[RPBE//rev-vdW-DF2] CH₂CF₂/Ir(100) adsorption system (remark: the same calculation in rev-vdW-DF2 missed its lab check): energy of adsorption (negative = exothermic) = -0.80 eV, formation energy relative to CH₄(g), HF(g) and H₂(g) = 3.23 eV
[RPBE//rev-vdW-DF2] adsorbed atomic I on Al-terminated Ni₂Al₃(10-11) (remark: the same calculation in rev-vdW-DF2 missed its lab check): energy of adsorption (negative = exothermic) = -2.94 eV, formation energy relative to HI(g) and H₂(g) = -1.91 eV
[optB88-vdW//rev-vdW-DF2] WCl₆* on Si-terminated tetragonal WSi₂(112) with H* preadsorbed at 7.2 nm⁻², slab area 1.24 × 10⁻¹⁴ cm² per cell (remark: the same calculation in rev-vdW-DF2 missed its lab check on clean surfaces; the layer rearranges into a higher form than its reference, and a lower one may exist; a ligand has nearly left the adsorbed molecule): energy of adsorption (negative = exothermic) = -1.97 eV
[rev-vdW-DF2] HI adsorbed on Mo(110) with a precoverage of 1.7 C₆H₆ nm⁻², slab area 1.75 × 10⁻¹⁴ cm² per cell (remark: this method missed its lab check on clean surfaces): energy of adsorption (negative = exothermic) = -0.91 eV
[HSE06-D3//r2SCAN+rVV10] O₂ adsorbed on clean zinc-blende ZnS(110), intact molecule, surface coverage 0.82 nm^-2 (remark: the same calculation in r2SCAN+rVV10 missed its lab check): adsorption energy, defined as E(adsorbate/surface) − E(surface) − E(free adsorbate) = -0.14 eV
[r2SCAN+rVV10] CF₂ on F-terminated TiN(111), with a full F layer occupying the next N layer's sites, intact molecule, surface coverage 1.08 nm^-2 (remark: not checked against measurements; an idealized termination; a bond of the surface opens): adsorption energy, defined as E(adsorbate/surface) − E(surface) − E(free adsorbate) = -0.33 eV
[r2SCAN+rVV10//rev-vdW-DF2] N2H4 adsorbed on Rh(211) precovered with 5.6 Cl per nm², 1.07 nm² cell (remark: the same calculation in rev-vdW-DF2 missed its lab check on clean surfaces; the slab's lower magnetic state isn't used): energy of adsorption (negative = exothermic) = -2.02 eV, adsorption energy difference from the bare surface (positive if weaker) = -0.05 eV
[r2SCAN+rVV10] CoCp2 adsorbed on α-cristobalite SiO2(101) with 4.9 F per nm², intact molecule, surface coverage 0.61 nm^-2 (remark: not checked against measurements): adsorption energy, defined as E(adsorbate/surface) − E(surface) − E(free adsorbate) = -0.47 eV
[r2SCAN+rVV10] N2O adsorbed on amorphous HfO2 with 6.7 F per nm², coverage 0.84 per nm², intact (remark: not checked against measurements; one small patch, and a learned potential made the glass; the surface is metastable, as it has a lower form): adsorption energy, defined as E(adsorbate/surface) − E(surface) − E(free adsorbate) = -0.60 eV
[ωB97M-V//r2SCAN+rVV10] SiMe3(NHSiMe3) adsorbed on bare bixbyite In2O3(111), coverage 0.56 per nm², intact (remark: not checked against measurements; at best metastable, as a reacted form is lower in r2SCAN+rVV10): adsorption energy, defined as E(adsorbate/surface) − E(surface) − E(free adsorbate) = -1.44 eV
[optB88-vdW//rev-vdW-DF2] SiH₂Cl₂ adsorbed on Si-terminated Mo₃Si(110) precovered with 5.9 I per nm², slab area 1.35 × 10⁻¹⁴ cm² per cell (remark: the same calculation in rev-vdW-DF2 missed its lab check on clean surfaces; an adsorbed state may be short-lived): energy of adsorption (negative = exothermic) = -0.36 eV
[r2SCAN+rVV10] GeH₄ on the clean rutile TiO₂(110) surface, intact molecule, surface coverage 0.87 nm^-2 (remark: not checked against measurements; depends on the slab's thickness; at best metastable, as a reacted form is lower in r2SCAN+rVV10): adsorption energy, defined as E(adsorbate/surface) − E(surface) − E(free adsorbate) = -0.48 eV
[r2SCAN+rVV10//rev-vdW-DF2] ZrCp2Cl2 adsorbed on Si-terminated ZrSi2(021) (axes c < a < b) (remark: the same calculation in rev-vdW-DF2 missed its lab check): energy of adsorption (negative = exothermic) = -1.09 eV, formation energy referenced to solid Zr and gas-phase CH₄, HCl and H₂ = 6.52 eV
[rev-vdW-DF2] Sc(Me-amd)3 adsorbed on Sc/Si-terminated ScSi(010) (axes c < a < b), Me-amd: N,N'-dimethylacetamidinate (remark: this method missed its lab check): energy of adsorption (negative = exothermic) = -4.05 eV, formation energy referenced to solid Sc and gas-phase CH₄, NH₃ and H₂ = 5.89 eV
[rev-vdW-DF2] Ni(acac)2 adsorbed on Ni/Si-terminated NiSi(111) precovered with 2.6 N(CH3)2 per nm², 1.54 nm² cell, acac: acetylacetonate (remark: this method missed its lab check on clean surfaces; the layer rearranges into a higher form than its reference, and a lower one may exist; an adsorbed state may be short-lived): energy of adsorption (negative = exothermic) = -0.90 eV, adsorption energy difference from the bare surface (positive if weaker) = 1.57 eV
[RPBE//rev-vdW-DF2] Mo(CO)₆ on the Si-terminated (112) surface of tetragonal MoSi₂ bearing 4.8 CH₃ species per nm², slab area 1.65 × 10⁻¹⁴ cm² per cell (remark: the same calculation in rev-vdW-DF2 missed its lab check on clean surfaces): energy of adsorption (negative = exothermic) = 0.22 eV